{"formula": "trigonal Al3 Ni2", "sg": "P-3m1, trigonal", "case": "off-center N on the Ni site", "xc": "PBEsol + defect scattering theory", "remark": "not checked against measurements", "isotropic average of the dilute-limit defect resistivity per at.% [μΩ cm per at.%]": 25.4}